First-principles data

Q: What does r²SCAN give for Ti₂TcO₆ [Pnnm]?
A: The maximum atomic magnetic moment μ_max is 1.60 Bohr magnetons, the μ_0M is 0.00 T and the ferromagnetic stabilization energy relative to the lowest competing magnetic order is -96 meV per magnetic atom.

Task: estimate the r2SCAN+rVV10 result for ordered CdTe₀.₂₅Se₀.₇₅ [R3m] (remark: the crystal is unstable).
Answer: decomposition energy for Se(s) loss 1.42 eV per Se atom

Task: estimate the derived from diffusion Monte Carlo on cohesion (with LDA's fixed nodes) and from the RPA on formation and cohesion (on r2SCAN's orbitals) result for anti-Ruddlesden-Popper Ca4Sb2O [I4/mmm].
Answer: RPA underbinding in the cohesive energy 0.18 eV per atom

Q: What does r2SCAN+rVV10 give for Sc₂MnAlBi [P2₁]?
A: The theoretical density is 5.82 g/cm³, the energy above the lowest-energy combination of other phases is 84 meV per atom, the cohesion energy is 4.14 eV per atom and the DOS at E_F is 0.51 per eV per atom.

Q: What does r2SCAN+rVV10 give for AuSe [P4₂/mmc] (non-spin-polarized)?
A: The theoretical density is 9.34 g/cm³, the cohesion energy is 3.18 eV per atom and the DOS at E_F is 0.624 per eV per atom.

Task: estimate the r²SCAN result for double perovskite Cs₂BiCuCl₆(100) surface.
Answer: surface energy 0.21 J/m²

Task: estimate the r2SCAN+rVV10 result for ScGaSb2 [Pnma].
Answer: theoretical density 5.72 g/cm³, energy above the lowest-energy combination of other phases 217 meV per atom, cohesion energy 3.66 eV per atom and DOS at E_F 0.20 per eV per atom

Q: What does r²SCAN give for Mn₆Pd₅Al₇ [P6̄2m]?
A: The cell volume per atom is 14.9 Å3/atom.

Task: estimate the r²SCAN result for K₂Mg₂Al₂(OH)F₁₁(110) surface [P2₁2₁2₁].
Answer: surface energy 0.65 J/m²

Q: What does r²SCAN give for Mn2RhO6 [P42/mnm]?
A: The shear elastic modulus is 112 GPa and the modulus of elasticity in tension is 295 GPa.

Task: estimate the r²SCAN result for CoTcO₃ [R3̄].
Answer: magnetization M 0.00 μB/atom

Task: estimate the r2SCAN+rVV10 result for Sr2YAlO5 [C2/m].
Answer: theoretical density 5.29 g/cm³, energy above the lowest-energy combination of other phases -3 meV per atom and cohesion energy 6.35 eV per atom

Task: estimate the r2SCAN+rVV10 result for VSb₃S₆ [P2₁/m] (remark: the magnetic order is undecided).
Answer: maximum atomic magnetic moment μ_max 1.72 Bohr magnetons, μ_0M 0.10 T and ferromagnetic stabilization energy relative to the lowest competing magnetic order 0.0 meV per magnetic atom

Q: What does r2SCAN+rVV10 give for SrPb₃Se₄ [Pm3̄m]?
A: The compression modulus is 53 GPa.

Q: What does HSE06+D3 give for TiW2O7 [C2/c]?
A: The theoretical density is 7.95 g/cm³.

Q: What does PBEsol+DMFT at 600 K with a fixed double counting, paramagnetic give for Ti₂Co₃CuGa₂ [P4₂/mcm] (double counting: fixed, bands: pbesol, kelvin: 600)?
A: The charge gap of the paramagnetic DMFT solution is 0.0 eV, the m*/m_band (DMFT) is 1.74, the Sommerfeld parameter γ per f.u. in dynamical mean-field theory (DMFT) is 36.6 mJ/(mol K²), the maximum single-axis long-lived local moment of the paramagnetic phase from DMFT is 0.52 Bohr magnetons and the largest instantaneous local magnetic moment along one axis from DMFT is 1.60 Bohr magnetons.

Task: estimate the r²SCAN result for Co₆RhPt(110) surface [Fm3̄m].
Answer: surface energy 2.47 J/m²

Q: What does PBEsol+DMFT at 600 K with a fixed double counting, paramagnetic give for TiNb₂Fe₂Co₂Zn [P4̄m2] (double counting: fixed, bands: pbesol, kelvin: 600)?
A: The charge gap of the paramagnetic DMFT solution is 0.0 eV, the m*/m_band (DMFT) is 1.72, the Sommerfeld parameter γ per f.u. in dynamical mean-field theory (DMFT) is 41.8 mJ/(mol K²), the maximum single-axis long-lived local moment of the paramagnetic phase from DMFT is 0.49 Bohr magnetons and the largest instantaneous local magnetic moment along one axis from DMFT is 1.78 Bohr magnetons.

Task: estimate the HSE result for Pa₂Sn₄O₉ [C2/m].
Answer: calculated direct gap E_g^dir 2.03 eV

Task: estimate the r²SCAN result for NaLiTi2H2F12 [P1].
Answer: cell volume per atom 12.8 Å3/atom

Q: What does DD-r2SCANH give for ReO3-type AlF₃?
A: The smallest vertical gap relative to the band gap E_g, both from DD-r2SCANH is 0.79 eV.

Task: estimate the r2SCAN+rVV10 result for CuSnCl₃(011̄2) surface [R3̄c].
Answer: surface energy 0.17 J/m²

Q: What does GGA-PBEsol give for LaAl₄Si₃ [R3̄m]?
A: The ΔH_f is -0.20 eV per atom.

Q: What does r²SCAN give for Mn₂Ni₂GaAs [P2₁/m]?
A: The shear elastic modulus is 42 GPa and the modulus of elasticity in tension is 112 GPa.